Task: estimate the PET-OMat-S (machine-learned potential) result for neutral antisite Mo on the Te sublattice (site 3 of 4) in Mo₃VTe₈ (space group No. 44) (24-atom cell, chemical potentials of the pure elements) (remark: doubtful: it includes the strain energy of another functional's geometry).
Answer: formation enthalpy 4.02 eV

Task: estimate the PET-OMat-S (machine-learned potential) result for Ge replacing Al in NbIrCuAl (space group No. 216) (substitution level 1/8).
Answer: substitution energy 1.27 eV